With r2SCAN, we obtain for the (01-13) surface of CaAg2S2 (P-3m1) a surface energy σ of 0.52 J m⁻².
With Meep, on r²SCAN+rVV10 with the gap of HSE06, we obtain for rhombohedral Na3Te2Br (#167) an extinction ratio of the wire grid at 193 nm of 28.1 dB and a wire-grid transmission for the passed polarisation at 193 nm of 28 %.
With HSE06, we obtain for cubic HgZn7Te8 (#216) a crystal density of 5.86 g cm⁻³ and a formation energy ΔEcp relative to the most competing phases of 8 meV per atom.
Calculations on tetragonal ThMgAsN (#129) (temperature: 300, mass of: Th, mass: 124.0) with Boltzmann equation in the hybrid HSE06, with Th's mass set to 124 yield an average κL at 300 K (HSE06 BTE, one element's mass modified) of 12.01 W/(m·K), a lattice thermal conductivity along the most conductive direction at 300 K from the Boltzmann transport equation (HSE06, atomic mass of one element changed) of 16.05 W/(m·K), a phonon thermal conductivity κph in the lowest-κ direction at 300 K, from the Boltzmann equation with the HSE06 hybrid functional and a modified mass for one element of 3.95 W/(m·K), a κph along the most conductive direction divided by κph along the least conductive at 300 K (Peierls–Boltzmann equation, HSE06, one element's mass artificially changed) of 4.06, an average isotopically pure lattice thermal conductivity at 300 K (BTE, HSE06, atomic mass of one element changed) of 12.23 W/(m·K) and a mean relative phonon linewidth at 300 K (BTE, HSE06, one element's mass changed) of 1.25 %.
Calculations on orthorhombic Ga6TeSe4S4 (#59) with r²SCAN with independent particles and HSE06's gap yield a polarization anisotropy of the absorption onset of 1.19 eV, an IPA optical dielectric constant of 6.16, a theoretical maximum solar cell efficiency for a film 500 nm thick of 14.2 % and an absorption coefficient at 589 nm of 0.69 per μm.
Calculations on tetragonal Na2ScIn3Te6 (#140) with r²SCAN+rVV10 yield an atomic volume of 31.6 Å³ per atom.
With PBEsol, we obtain for monoclinic Cr3Te4 an average transport spin polarization P (phonon scattering only) of 13 %, a maximum spin polarization of the phonon-limited current over all directions of 63 %, a magnitude of the average transport spin polarization (electron–phonon scattering only) of 13 % and a phonon contribution to the resistivity at T = 300 K along the best-conducting axis of 36.74 μΩ cm.
Calculations on BiNiO3 (P-1) (temperature: 300) with Boltzmann equation in the hybrid HSE06 yield a mean frequency-normalised phonon linewidth at 300 K from HSE06 Boltzmann transport of 3.64 % and a coherence fraction κC/κL at 300 K (HSE06, BTE) of 18.13 %.
With r2SCAN, we obtain for tetragonal BaLa2MnSeS4 (#140) an atomic volume of 25.3 Å³ per atom.
With r²SCAN+rVV10, we obtain for monoclinic BaBi2O4 (#12) (remark: without LO-TO splitting) a highest optical phonon frequency at Γ of 662 cm-1.
Calculations on orthorhombic Ca2CdBi2 (#36) with r²SCAN+rVV10 yield a formation energy from the elements of -0.81 eV atom⁻¹.
With r2SCAN, we obtain for Fe3Rh2Ir3 (P4/mmm) a formation energy from the elements of -0.11 eV atom⁻¹.
With r2SCAN, we obtain for the rhombohedral BiMgO3(01-12) surface (#146) (remark: may be polar) a surface energy σ of 0.65 J m⁻².
With r2SCAN, we obtain for tetragonal CoNiBe6 (#123) a formation energy from the elements of -0.20 eV atom⁻¹.
Calculations on monoclinic Na6Cu3Ti2GeO12 (#12) with derived from displacements and Berry phases for the dielectric response (r²SCAN+U) yield a frequency of the softest polar mode of 148 cm-1.
With r2SCAN, we obtain for orthorhombic Mg7SiN6 (#72) an ε∞ (r2SCAN) of 4.84.
With r2SCAN, we obtain for Li8Al6Ti6TaNb9O50 (P1) an atomic volume of 11.6 Å³ per atom.
With HSE06, we obtain for orthorhombic KTmMo2O8 (#60) (remark: 4f moments left out) a net magnetization of 0.00 Bohr magnetons per atom.
Calculations on orthorhombic AlTeI (#62) with r²SCAN+rVV10 yield a net magnetization of 0.00 Bohr magnetons per atom.
Calculations on orthorhombic CaZnNI (#61) with r²SCAN+rVV10 yield a formation energy from the elements of -0.97 eV atom⁻¹.
Calculations on orthorhombic FeTi6SbO16 (#47) with r²SCAN+U yield a formation energy from the elements of -2.89 eV atom⁻¹.
Calculations on orthorhombic Pr4BiPdSe3 (#38) with r²SCAN+rVV10 yield an avg. imaginary dielectric constant from band-to-band transitions (800–2500 nm) of 18.3, an average C_abs/V of a small sphere in water (λ = 700–1350 nm) of 13.3 μm² per μm³ and an average C_abs/V of a small sphere in water (λ = 400–700 nm) of 18.5 μm² per μm³.
Calculations on B2 ScRu (Pm-3m) with Meep, on r²SCAN yield an extinction ratio of the wire grid at 365 nm of 42.0 dB and a wire-grid transmission for the passed polarisation at 365 nm of 61 %.
Calculations on tetragonal Ba2MoO5 (#108) with DD-RSH-CAM with spin-orbit coupling yield a calculated Eg of 5.70 eV.